DFT results

a-InGaZnO₄ (low density, 4.75 g/cc), O atom (bonded to 2 Ga and 1 Zn; 2.87 Å from the defect) at an O vacancy (charge +2; the missing O was bonded to 1 In and 2 Zn; nearest metals In at 2.3 Å, Zn at 2.5 Å, Zn at 2.8 Å, Ga at 3.2 Å and Ga at 3.4 Å); r2SCAN meta-GGA (remark: not checked against measurements; a learned potential made the glass; without the cell's charged background, about 0.2 eV higher per unit of positive charge; with the core hole its sign may differ); initial-state oxygen 1s core-electron binding energy minus its mean value in the film without defects 1.10 eV; initial-state contribution to the O 1s binding energy shift, referenced to the same atom with no defect present 1.05 eV